Formula	System	Functional	Remark	S 2p3/2 binding energy shift relative to S bonded to 2 H in gas-phase H2S, with the work function of the adsorbate-free surface added [eV]	Initial-state S 2p3/2 binding energy shift (vs. S bound to 2 H in gaseous H2S, work function of the adsorbate-free surface added) [eV]	Screening contribution ΔE_scr to the S 2p3/2 XPS shift from S with 2 H nearest neighbours in H2S vapour, after adding the surface's pre-adsorption work function [eV]
Ru(0001)-p(2×2)-O (θ = 1/4, hcp sites)	S atom (bonded to 2 H, and to Ru of the surface) of intact adsorbed H2S, θ = 0.99 nm⁻²	r²SCAN ΔSCF on r²SCAN+rVV10 geometries	not checked against measurements	-1.23	2.11	-3.34